Calculated properties

We ran r2SCAN+SOC on p-type transport in K₃(SeO₄)F in I4/mcm and found that its thermopower S with 1e+18 carriers/cm³ at 900 K is 848 uV/K, its thermopower S with 1e+19 carriers/cm³ at 900 K is 650 uV/K, its thermopower S with 1e+20 carriers/cm³ at 900 K is 452 uV/K and its thermopower S with 1e+21 carriers/cm³ at 900 K is 252 uV/K.